Calculated properties

r2SCAN meta-GGA gives Ni13Al2 [P-1] an elastic stiffness C44 of 116 GPa, an elastic stiffness C55 of 109 GPa, an elastic stiffness C66 of 137 GPa, an elastic stiffness C14 of 8.6 GPa, an elastic stiffness C15 of -39.2 GPa and an elastic stiffness C16 of 11.9 GPa.
r2SCAN meta-GGA gives YZr2 [Cmcm] an unscreened Drude plasma energy of 2.85 eV, a minimum unscreened ħω_p over polarizations of 2.48 eV, an energy of the lowest plasmon mode of 9.38 eV, a negative of the ratio of the real to the imaginary part of the permittivity at 633 nm of 0.09, a total solar absorptance of an opaque surface of 39 % and a visible light transmission (VLT) through a 10 nm film of 18 %.
r2SCAN+rVV10 predicts that RbNaSrCl4 [P21/m] has a hole effective mass along b of 0.87 mₑ, a hole effective mass at 16° from [10−1] of 20 mₑ and a valence-band hole effective mass at an angle of 20° to the reciprocal axis a* of 29 mₑ.
r2SCAN+U gives Na3WF8 [C2/c] an electron density-of-states effective mass of 7.9 mₑ, a CB effective density of states at 300 K of 5.6e+20 cm^-3, an energy of the next same-spin conduction band above the lowest conduction band of 0.00 eV, an energy distance to the bottom of the conduction band of opposite spin of 0.07 eV, a mh* of 14 mₑ and a hole density-of-states effective mass of 11 mₑ.
r2SCAN meta-GGA predicts that NdGeBO5 [P21/c] has an electron density-of-states effective mass of 0.53 mₑ, a CB effective density of states at 300 K of 9.6e+18 cm^-3, an energy distance from the lowest conduction band to the next of 0.58 eV, a mh* of 7.8 mₑ, a hole density-of-states effective mass of 10 mₑ and a valence band effective density of states Nv at 300 K of 8e+20 cm^-3.
r2SCAN meta-GGA predicts that Ba3Pt3Ga [C2/m] has a mean Bader basin volume V_Bader of Ba of 28.1 Å^3, a mean Bader basin volume V_Bader of Pt of 32.5 Å^3 and a mean Bader basin volume V_Bader of Ga of 17.1 Å^3.
r2SCAN+rVV10 gives MgZrBi2 [P4/mmm] a reflection dip wavelength λ_dip of 560 nm and a reflectance at the local minimum of the reflection spectrum of 52 %.
r2SCAN meta-GGA predicts that Sr2H3F [Pmc21] has an average electron effective mass of 1.20 mₑ.
r2SCAN meta-GGA gives La4PdSi3 [Pmm2] a mean atomic volume of 26.1 Å3/atom.
r2SCAN meta-GGA predicts that Tb2FeGa8 [P4/mmm] has a shear modulus μ of 53.0 GPa, a Young's modulus E of 130 GPa, a Poisson's ratio ν of 0.23, a crystallographic density Dx of 7.80 g/cm3, a bulk modulus of elasticity of 79.3 GPa and an AU of 0.05.
r2SCAN meta-GGA predicts that Ba8Sn2P [C2/m] has a density of states at the Fermi level of 0.39 per eV per atom.
r2SCAN+U gives MgMnV(PO4)2F2 [P1] an unsigned quadrupole coupling constant (QCC) of Mn of 39.4 MHz, a highest NQR transition frequency for Mn of 11.2 MHz, a principal EFG component Vzz at the V site of 6.56 ×10²¹ V/m², an asymmetry parameter of the electric field gradient at V of 0.51, an unsigned quadrupole coupling constant (QCC) of V of 8.24 MHz and a highest NQR transition frequency for V of 1.72 MHz.
r2SCAN meta-GGA predicts that Zr2MoRu5B2 [P4/mbm] has an abs. cross section per particle volume (small sphere in water, 400–700 nm) of 7.1 μm²/μm³ and an abs. cross section per particle volume (small sphere in water, 700–1350 nm) of 1.8 μm²/μm³.
r2SCAN meta-GGA predicts that Yb3AuO6 [P-1] has a magnetization M of 0.00 μB per atom.
r2SCAN+rVV10 shifted to the HSE06 gap gives Rb2HfI2Cl4 [I4/mmm] a direct absorption edge (α = 1 μm⁻¹) of 4.18 eV, a computed absorption onset relative to the band gap of 0.11 eV, a direct absorption edge (α = 10 μm⁻¹) of 4.34 eV, a 589 nm absorption coefficient due to k-conserving transitions of 0.00 per μm and an ideal solar cell efficiency η (thickness L = 0.5 μm, direct absorption) of 0.0 %.
r2SCAN+U gives BaLuCo4O7 [Pna21] a first-neighbor distance r(Co–O) of 1.84 Å, a first-neighbor distance r(Lu–O) of 2.19 Å and a first-neighbor distance r(Ba–O) of 2.77 Å.
r2SCAN meta-GGA gives Sr2AlSn2 [Ibam] a mean interband ε″ (800–2500 nm) of 13.
r2SCAN meta-GGA gives LaCo2Ni3 [Pmma] a K0 of 122 GPa.
r2SCAN meta-GGA gives TiZnAl [Imma] a density of states at the Fermi level of 0.45 per eV per atom.
r2SCAN meta-GGA gives Ca2SnGe [Amm2] a Drude plasma frequency of 2.88 eV, a square root of the mean-square Fermi velocity of 4.84 ×10⁵ m/s, a λ × ρ0 of 31.1 ×10⁻¹⁶ Ω m², a smallest principal plasma frequency of 2.23 eV, a highest plasma frequency ωp in any direction of 3.16 eV and a best-axis ρλ of 24.8 ×10⁻¹⁶ Ω m².
r2SCAN meta-GGA predicts that SrPd8P2 [C2/m] has a density of states at the Fermi level of 0.37 per eV per atom.
r2SCAN meta-GGA gives Ti2FeRh [P4/mmm] a reflection dip wavelength λ_dip of 460 nm and a reflectance at the local minimum of the reflection spectrum of 48 %.
r2SCAN+rVV10 gives BaIn2PaBr8 [P2/m] a distance to the convex hull of 74 meV/atom, a cohesive energy of 3.71 eV/atom, a crystallographic density Dx of 4.67 g/cm3 and a heat of formation with spin-orbit effects included of -1.520 eV/atom.
r2SCAN+U+rVV10 predicts that V2AtCl5 [Pm] has a modulus of the V atomic spin moment with SO coupling of 1.75 Bohr magnetons.
r2SCAN meta-GGA predicts that Mg4Au2In5 [P2/m] has a mean atomic volume of 21.7 Å3/atom.
r2SCAN meta-GGA gives Ni12Al4C [P4/mmm] a ΔEf of -0.35 eV/atom.
r2SCAN+rVV10 shifted to the HSE06 gap gives TlBeGaBr4 [P21/m] a RI at 589 nm (along b) of 2.16, a refractive index at 589 nm for light polarized almost perpendicular to the bc plane of 2.20 and a refractive index (589 nm, 10° from c) of 2.25.
r2SCAN+U gives sodium hexafluorocobaltate(III) [P21/c] an E(VB) − E(VB−1) in the spin channel of the valence-band maximum of 0.00 eV.
r2SCAN meta-GGA gives Ti3NbMn8 [P3m1] a mean Bader basin volume V_Bader of Ti of 11.4 Å^3, a mean Bader basin volume V_Bader of Nb of 17.1 Å^3 and a mean Bader basin volume V_Bader of Mn of 15.1 Å^3.
r2SCAN meta-GGA gives ruthenium-99 Mössbauer spectra of TiRu3Ga2 [P4/mmm] a site-averaged isomer shift δIS (rel. to Ru metal) of -0.39 mm/s.
r2SCAN with spin–orbit coupling gives CrSeS [P21/m] a magneto-crystalline anisotropy energy density K_MCA of 0.37 MJ/m³, an E_MAE of 0.13 meV per magnetic atom, a magnetic anisotropy field HK of 2.0 T, a hardness parameter κ of 1.48, a theoretical limit of the magnetic energy product (BH)_max of 43 kJ/m³ and a magnetic polarization J (spin only) of 0.46 T.
r2SCAN meta-GGA predicts that MgRh6Si4 [P-6m2] has a mean Bader basin volume V_Bader of Mg of 6.2 Å^3, a mean Bader basin volume V_Bader of Rh of 17.5 Å^3 and a mean Bader basin volume V_Bader of Si of 10.8 Å^3.